Calculated properties

Cd2STe (No. 160), neutral vacant S site (site 3 of 4), 48-site supercell by r2SCAN0 => calculated largest energy gap near the Fermi level 1.540 eV, calculated gap between the highest occupied and lowest unoccupied levels 1.540 eV
CaSi2O5 (P-1), Ga substituting for Si (site 5 of 5), 1 in 8 by DFT-HSE06 => substitution energy 5.3 eV
Cs2InF5 (No. 123), neutral vacant F site (5-fold site), 32-site supercell by DFT-HSE06 => calculated largest energy gap near the Fermi level 4.298 eV, calculated gap between the highest occupied and lowest unoccupied levels 1.775 eV, M_tot per cell 1 μ_B, max. atomic spin moment ms 0.141 μ_B
Rb2LiCrBr6(10-10) slab (No. 164), 18.9 Å thick layer by DFT-PBEsol => ionization potential (IP) 5.2 eV
Cs2PdTe2 (No. 55) by DFT-r2SCAN => harmonic average of the effective mass of holes over crystal directions 2.065 m₀, modulus of rigidity (Hill average) 7.30 GPa, polycrystalline Young's modulus (Hill) 19.75 GPa, Poisson's ratio from the Hill-averaged bulk and shear moduli 0.353, longitudinal wave velocity of the polycrystalline aggregate 2.440 km s⁻¹, polycrystalline transverse sound velocity 1.162 km s⁻¹
Ti3VC3 (No. 63), neutral Ti self-interstitial, 28-site supercell, all Δμ = 0 relative to the elemental phases by optB88-vdW (remark: doubtful: it includes the strain energy of another functional's geometry) => E_f 2.3 eV
CeNiAs (No. 187), substitutional Al on the As site, 1/8 substitution by TM (remark: doubtful: it includes the strain energy of another functional's geometry) => substitution energy 2.4 eV
Sn2Ge5Si9 (No. 1), substitutional Mg on the Sn site (next to 2 Ge and 2 Si), 1/4 substitution by DFT-r2SCAN => cell parameter a 3.952 Å, b lattice parameter 8.996 Å, lattice parameter c 10.53 Å, ⟨d⟩ from the doped site to its 4 NNs 2.559 Å, ΔV_atom/V_atom -0.463 %